We ran rev-vdW-DF2//r²SCAN+rVV10 on the etch step (*Ge)2SiF2 + F2(g) → (*Ge)SiF3 + *GeF (F2 breaking the Si-Ge back bond; once the site has reacted with 1 F2) on 2×1-reconstructed Si0.5Ge0.5(100) surface, one F per dimer atom (reactant-state bonds at one Si centre: r(Si–F) = 1.58/1.59 Å, r(Si–Ge) = 2.37/2.37 Å, cell area = 1.22 nm²) (remark: not checked against measurements; one random arrangement of the alloy) and found that its E_ads before reaction (negative = bound) is -0.10 eV, its ΔE_rxn (separated reactants → product) is -6.62 eV and its ΔE (separated reactants → product, best site) is -6.79 eV.
When the etch step (*Si)2(*SiH)SiCl + HCl(g) → (*Si)(*SiH)SiCl2 + *SiH (HCl breaking the Si-Si back bond) on mono-H-terminated Si(100)-(2×1) (one H bonded to each dimer atom) (cell area 1.18 nm²) is calculated with RPBE//r²SCAN+rVV10 (remark: not checked against measurements), the E_ads before reaction (negative = bound) is 0.10 eV.